DFT results

L21 Ru2TaAl by r2SCAN -> density 11.73 g/cm³, cohesive energy per atom 6.87 eV atom⁻¹
Cs3CuO3 (cesium copper oxide) [C2/m, No. 12] by r2SCAN -> density 5.36 g/cm³, E_hull (compound itself excluded from the hull) 34 meV per atom, cohesive energy per atom 3.19 eV atom⁻¹